First-principles data

With r²SCAN, we obtain for orthorhombic Sr$_7$Ge$_3$N$_2$ (No. 65) a cell volume per atom of 27.1 Å³ per atom. With r²SCAN, we obtain for Zr5Cr (P4/mmm) a cell volume per atom of 22.1 Å³ per atom.